Calculated properties

We ran HSE06 with independent particles on zinc-blende MgSe (F-43m) (wavelength: 193) and found that its linear absorption coefficient at a wavelength of 193 nm from HSE06 hybrid-functional bands is 116.46 per μm, its independent-particle optical dielectric constant from the HSE06 band structure is 4.25 and its Vd (HSE06 bands) is 18.8. As measured, MgSe (rock-salt, Fm-3m) has an electronic permittivity of 5.95.